1. a 4-atom In cluster on α-cristobalite SiO2(101) with 4.9 F per nm², lowest form found, unreacted with the surface: HSE06+D3(BJ)//r²SCAN+rVV10 (remark: the same calculation in r2SCAN+rVV10 missed its lab check) binding energy per atom relative to isolated adatoms (positive = bound) 1.00 eV, average binding energy per atom of the supported cluster, free-atom reference (positive = bound) 1.41 eV, energy to split into supported clusters of 2 and 2 atoms 1.80 eV
2. Al 6-mer on Si(111) with a complete CH3 termination of one CH3 on every top Si atom, most stable structure located, not reacted with the substrate: HSE06+D3(BJ)//r²SCAN+rVV10 (remark: the same calculation in r2SCAN+rVV10 missed its lab check) binding energy per atom relative to isolated adatoms (positive = bound) 1.73 eV, average binding energy per atom of the supported cluster, free-atom reference (positive = bound) 2.08 eV, energy to split into supported clusters of 4 and 2 atoms 3.66 eV
3. a 3-atom Ta cluster on TiN(111), with a full layer of O in the places of the next N, lowest form found, unreacted with the surface: PBEsol (remark: the same calculation in r2SCAN+rVV10 missed its lab check; rests on an intact structure that is metastable against reacting with the surface; an idealized termination) binding energy per atom relative to isolated adatoms (positive = bound) -0.59 eV, adatom detachment energy (one atom, final state an isolated adatom) 0.53 eV, E_f/atom, referenced to the bulk metal 2.74 eV, average binding energy per atom of the supported cluster, free-atom reference (positive = bound) 6.19 eV